Simulation summary

rhombohedral BeCrF6 (space group R-3)
functional: r²SCAN+U
magnetic moment per atom: 0.25 Bohr magnetons per atom

monoclinic As4CrOs (space group P2/m)
functional: r²SCAN
magnetic moment per atom: 0.00 Bohr magnetons per atom

Mg3AuGa2Al3 (space group P-62m)
functional: r²SCAN
magnetic moment per atom: 0.00 Bohr magnetons per atom

hexagonal NaTl8 (space group P6/mmm)
functional: r²SCAN
magnetic moment per atom: 0.00 Bohr magnetons per atom

SrCdSnSe4 (space group Ama2)
functional: r²SCAN+rVV10
magnetic moment per atom: 0.00 Bohr magnetons per atom

cubic AlGePt (space group F-43m)
functional: GGA-PBEsol
magnetic moment per atom: 0.00 Bohr magnetons per atom

hexagonal P4Ta3Zr (space group P-6m2)
functional: r²SCAN
magnetic moment per atom: 0.00 Bohr magnetons per atom

α-AlB4Lu
functional: r²SCAN
magnetic moment per atom: 0.00 Bohr magnetons per atom

Pd3Ge (space group Pbam)
functional: r²SCAN
magnetic moment per atom: 0.00 Bohr magnetons per atom

orthorhombic As2P2S (space group Cmcm)
functional: r²SCAN
magnetic moment per atom: 0.00 Bohr magnetons per atom

Al2CF2 (space group P-3m1)
functional: r²SCAN+D4
magnetic moment per atom: 0.00 Bohr magnetons per atom

orthorhombic RbTe (space group Pbam)
functional: r²SCAN
magnetic moment per atom: 0.00 Bohr magnetons per atom

hexagonal BaO9Si3Ti (space group P-6c2)
functional: r²SCAN
magnetic moment per atom: 0.00 Bohr magnetons per atom

tetragonal Cl2OPd2 (space group I41/amd)
functional: r²SCAN+rVV10
magnetic moment per atom: 0.00 Bohr magnetons per atom

NaBaP (space group P4/nmm)
functional: r²SCAN
magnetic moment per atom: 0.00 Bohr magnetons per atom

rhombohedral Ba2O6TeTh (space group R-3)
functional: r²SCAN
magnetic moment per atom: 0.00 Bohr magnetons per atom